Calculated properties

1:2 ordered perovskite Sr3NiTa2O9; HSE06 hybrid DFT; calculated least direct gap: 4.93 eV; calculated band gap with spin-orbit coupling: 4.62 eV
PbFCl-type CaBrF (P4/nmm, No. 129); r2SCAN+rVV10; field gradient Vzz (Ca): 1.36 ×10²¹ V/m²; field gradient's asymmetry (Ca): 0.00; quadrupole coupling size (Ca): 1.35 MHz; highest NQR line (Ca): 0.289 MHz; field gradient Vzz (Br): -6.36 ×10²¹ V/m²; field gradient's asymmetry (Br): 0.00
ScZr2P3 (Pnma); r2SCAN meta-GGA; permittivity at 633 nm (ε1): 3.2; permittivity at 633 nm (ε2): 7.6
MgPdIn2 (Cmcm); r2SCAN meta-GGA; mean Bader basin volume (Mg): 7.3 Å³; mean Bader basin volume (Pd): 25.7 Å³; mean Bader basin volume (In): 24.1 Å³
La3Pd7Si4 (C2/m); r2SCAN meta-GGA; interband ε2 (0.5 eV): 69; interband ε2 (0.75 eV): 44; interband ε2 (1 eV): 30; interband ε2 (1.25 eV): 24; interband ε2 (1.5 eV): 21; interband ε2 (2 eV): 17
NaLiSnO3 (C2/m, No. 12); r2SCAN with spin–orbit coupling; valence spin splitting: 0.00 meV; valence spin splitting coefficient α: 0.00 eV Å; conduction spin splitting: 0.00 meV; conduction spin splitting coefficient α: 0.00 eV Å
ScCoRuIn (F-43m, No. 216); r2SCAN meta-GGA; states at the Fermi level per eV per atom of its element (Sc 3d): 0.60; states at the Fermi level per eV per atom of its element (Co 3d): 0.70; states at the Fermi level per eV per atom of its element (Ru 4d): 0.75; states at the Fermi level per eV per atom of its element (In 5s): 0.073; states at the Fermi level per eV per atom of its element (In 5p): 0.70
LaSc2NiRh2Sn3 (Amm2, No. 38), Mössbauer signal from 119Sn nuclei; r2SCAN meta-GGA; mean isomer shift against CaSnO3 or SnO2: 1.76 mm/s